[DFT-r2SCAN] cubic potassium hexafluorocuprate(III) (K3CuF6) (Fm-3m): density = 3.02 g/cm³, energy above competing phases = 21 meV/atom, cohesive energy = 3.72 eV/atom
[DFT-HSE06] triclinic NbS2Br2 (P-1): calculated band gap = 2.43 eV